{"compound": "RhBi", "space_group": "Pnma", "method": "r2SCAN meta-GGA", "magnetization M [Bohr magnetons per atom]": 0.00}
{"compound": "vacancy-ordered double perovskite Rb2HfBr6", "method": "r2SCAN+rVV10", "magnetization M [Bohr magnetons per atom]": 0.00}